Computed values

Formula; Space group; System; Theory; Remark; Result
vacuum-separated Hf0.5Zr0.5O2 (111) slab containing 6 cation planes and constructed from the non-centrosymmetric orthorhombic structure (space group Pca2_1); -; polar axis c, Hf and Zr in alternate planes, with 1 × (OH⁻ added on the positive face and H⁺ added on the negative face), doped with 1 Ge for Hf per 45 Å² cell, dopants in the outermost cation layer at the polarization's positive face; LDA on r2SCAN+rVV10 geometries; the same calculation in r2SCAN+rVV10 missed its lab check; segregation energy of Ge from the film's middle, negative if favorable -0.750 eV per Ge
c-silicon; -; In_Si–Ni_i pair, net spin 1 μB at charge 0 and 0 μB at charge -1, in a metastable form at charge -1; HSE06 hybrid DFT; such energies were too low in their lab check; "vertical transition energy for radiative electron capture, initial charge state 0 0.26 eV; vertical photoionization energy for electron emission from charge state -1 0.44 eV; classical (Franck-Condon) emission energy for radiative hole capture at charge -1 0.70 eV; vertical optical ionization energy, hole to the valence band, initial charge state 0 0.88 eV"
amorphous In-Ga-Zn oxide (In:Ga:Zn = 1:3:2); -; "O atom (neighbours Ga at 1.91 Å (which has 4 O), Zn at 1.96 Å (4 O), Zn at 2.11 Å (4 O), In at 2.20 Å (5 O); 2.18 Å from the defect) at an O vacancy (charge +2; the missing O was bonded to 3 Ga and 1 Zn; nearest metals Ga at 2.1 Å, Ga at 2.3 Å, Ga at 2.3 Å, Zn at 2.4 Å and Ga at 3.0 Å)"; r2SCAN meta-GGA; "such values missed their lab check; a learned potential made the glass"; "¹⁷O NMR quadrupolar coupling parameter C_Q -2.40 MHz; EFG asymmetry parameter η 0.81"
amorphous Ga-Zn-O with Ga:Zn = 2:1; -; "Ga atom (bonded to 4 O; 3.08 Å from the defect) at an O vacancy holding two H (charge 0; as two H on metals; the missing O was bonded to 2 Ga and 2 Zn; nearest metals Zn at 1.7 Å, Ga at 2.0 Å, Ga at 2.2 Å, Zn at 2.4 Å and Zn at 3.5 Å)"; HSE06 on r2SCAN geometries; "such values missed their lab check; a learned potential made the glass"; ⁷¹Ga C_Q -9.8 MHz
transition state of the gas-phase oxidative addition Cu(hfac) + CH3CH2I → Cu(C2H5)(hfac)I; -; "singlet path; hfac: hexafluoroacetylacetonate"; ωB97X-D3(BJ); -; "breaking C–I bond length 2.50 Å; order of the breaking carbon-iodine bond from Mayer analysis 0.58; incipient Cu–C bond distance 2.11 Å; Mayer bond index for the forming Cu-C bond 0.48; incipient Cu–I bond distance 2.41 Å; Mayer bond index for the forming Cu-I bond 0.74"
alpha-Al2O3; R-3c; C on Al's site next to C on O's site, in its lowest form at each charge; HSE06 hybrid DFT; not checked against measurements; relaxation volume ΔV_rel of the 0 charge state 3.1 Å^3
adsorbed SiH3CH3 on NiSi(111) (mixed Ni/Si termination, CH2CHCH2 precoverage 1.7 nm⁻²); -; 1.16 nm² cell; rev-vdW-DF2; -; "net Bader charge of the adsorbate -0.02 e; ΔWF on adsorption -0.20 eV; upper end of the adsorbate's harmonic vibrational spectrum 3019 cm-1"
zinc-blende CdTe; F-43m; Ag on Cd's site; HSE06 hybrid DFT; -; "maximum stable charge state 0.00 e; lowest stable charge state -1 e"
amorphous In-Ga-O with In:Ga = 1:2; -; "O atom (neighbours Ga at 1.83 Å (which has 4 O), Ga at 1.85 Å (4 O), In at 2.09 Å (6 O); 3.5 Å from the defect) at an O vacancy (charge +2; the missing O was bonded to 1 In and 2 Ga; nearest metals In at 2.4 Å, Ga at 2.5 Å, Ga at 2.6 Å, Ga at 2.8 Å and Ga at 3.2 Å)"; HSE06 on r2SCAN geometries; "such values missed their lab check; a learned potential made the glass; includes a lasting rearrangement of the glass"; "¹⁷O NMR quadrupolar coupling parameter C_Q 5.47 MHz; EFG asymmetry parameter η 0.27"
intermediate formed when CoCl2 undergoes gas-phase ligand exchange with Al(C2H5)3 to yield Co(C2H5)Cl and Al(C2H5)2Cl; -; quartet, with both the old and the new bonds; r2SCAN-D4//ωB97X-D3(BJ); not checked against measurements; H − H(separated reactants) at 298 K -148.4 kJ mol⁻¹
Cl on O's site in a stack of monoclinic HfO2(010) between Mo(110) electrodes; -; 9.9 Å from the electrode's outer plane at interface 1, in the monoclinic HfO2, at a site bonded to 3 Hf, 9.4×10¹³ per cm²; HSE06 hybrid DFT; one site in one model; "charge state adopted at the electrode's Fermi energy 1 e; number of electrons donated to the metal gate by the defect, Bader partitioning 0.22; d(Cl–Hf), shortest bond of the Cl atom 2.400 Å; Bader charge of the Cl atom -0.69 e"
wurtzite ZnO; P63mc; Mo on Zn's site, charge +3, spin 1/2, about Cs symmetry, nucleus: Mo with 5 O at 1.79 to 2.16 Å, part of the defect and with the most spin; r2SCAN on HSE06 geometries; -; N↑ − N↓ in the atom's Voronoi cell 0.780 electrons
the reaction Si3H8* → SiH3SiH2SiH2* + H* on Si-terminated C54-TiSi2(111) precovered with 3.7 N(CH3)2 per nm²; -; 1.36 nm² cell; RPBE//rev-vdW-DF2; "an adsorbed state may be short-lived; it may split as it lands; the surface itself rearranges; the layer rearranges into a higher form than its reference, and a lower one may exist; the reactant is unbound in this method, so this means little"; forward activation barrier from the adsorbed reactant 1.82 eV
Ag→Al substitution (Ag in place of Al) at the Σ3 (111)[1-10] symmetric tilt GB in CsCl-structure RuAl; -; one solute atom per 0.62 nm²; DFT (PBEsol); "not checked against measurements; the fracture surfaces are metastable"; Rice-Wang embrittlement energy per solute atom, signed negative for embrittlers and positive for cohesion enhancers, solute at its lowest-energy site on either fracture surface -0.75 eV
amorphous In-Zn oxide (In:Zn = 2:1); -; "O atom (bonded to 1 In and 3 Zn; 3.86 Å from the defect) at interstitial H (charge -1; as a hydroxyl; nearest metals In at 2.4 Å, In at 2.5 Å, Zn at 2.6 Å, In at 2.7 Å and In at 2.8 Å)"; r2SCAN meta-GGA; "not checked against measurements; a learned potential made the glass; it may ionize in a larger cell; metals trap two of the electrons, and in HSE06 such forms are almost never as stable as charge +1; includes a lasting rearrangement of the glass; without the cell's charged background, about 0.2 eV higher per unit of positive charge; with the core hole its sign may differ"; "O 1s binding energy shift in the initial-state approximation, relative to the O mean in the pristine film -0.45 eV; initial-state oxygen 1s core-electron binding energy minus that of the same atom without the defect 0.10 eV"
Bi at an Ta site in a-Ta50C25N25; -; mean over sites; r2SCAN meta-GGA; a learned potential made the glass; "atoms-in-molecules (AIM) charge on Bi 0.17 e; volume enclosed by the zero-flux surfaces around Bi 21.8 Å^3; Bi magnetic moment 0 μ_B; distance from Bi to its nearest neighbor 2.44 Å"